Simulation summary

orthorhombic AlB7P8 (No. 44); DFT (LDA); V/N 16.3 Å³ per atom